Simulation summary

Compound	Space group	Theory	Refractive index	Birefringence
Sc3ErO6	Ia-3	r2SCAN, of the electrons alone, at long wavelengths	2.037	0.000